First-principles data

| Crystal | System | Method | Remark | Lattice constant along the armchair axis [Å] | Lattice constant along the zigzag axis [Å] | Thickness between its outer atomic planes [Å] | Polar displacement of the metals along the armchair axis [Å] | In-plane 2D polarization [pC/m] | Effective charge of a metal atom over its polar displacement [e] |
|---|---|---|---|---|---|---|---|---|---|
| monolayer GeTe in the SnS structure | energy-minimized from a polar starting model | PBEsol | not checked against measurements | 4.236 | 4.174 | 3.04 | 0.183 | 255 | 7.7 |